DFT-r2SCAN predicts that an In atom (with a share of the trapped electrons; neighbours O at 2.11, 2.15, 2.18, 2.35 and 2.38 Å; nearest metal Zn at 2.71 Å; 1.97 Å from the defect) at an O vacancy (charge 0; the missing O was bonded to 3 In and 1 Zn; nearest metals Zn at 1.6 Å, In at 2.0 Å, In at 2.3 Å, In at 2.5 Å and Zn at 3.0 Å) in non-crystalline InGaZnO₄ (remark: a learned potential made the glass) has a gain of s electrons in the atom's sphere (relative to the same atom without the defect) of 0.07.